DFT results

compound; system; theory; remark; effective electron–electron correlation energy U [eV]
hole-induced peroxide defect (self-trapped holes, net charge +2) in underdense amorphous InGaZnO₄ (4.75 g/cm³); in a few-Å radius around an O site at the VB edge, original nearest neighbors Zn 1.85 Å, Zn 1.91 Å, In 2.08 Å; HSE06 (relaxed in HSE06); "a learned potential made the glass; not checked against measurements, and a related check on crystals missed; one site in one model; includes a lasting rearrangement of the glass"; -0.23